1. wurtzite InP in P63mc, (10-10) surface, 10.8 Å film: PET-OMAD-S+D3(BJ) (machine-learned potential) surface energy 0.87 J/m² [observed: InP (F-43m): surface energy = 0.86 J/m² ((110) face, fracture surface energy)]
2. wurtzite cadmium sulphide (112̄0) surface in P6₃mc, 12.4 Å film: GGA-PBE (remark: doubtful: it includes the strain energy of another functional's geometry) surface energy 0.32 J/m²
3. MnFe₂ (010) surface in Cmmm, 8.0 Å film: PET-OMat-S (machine-learned potential) surface energy 2.45 J/m²
4. monoclinic InGaO₃ (001) surface, 17.9 Å film: r²SCAN (remark: doubtful: it includes the strain energy of another functional's geometry) surface energy 1.61 J/m²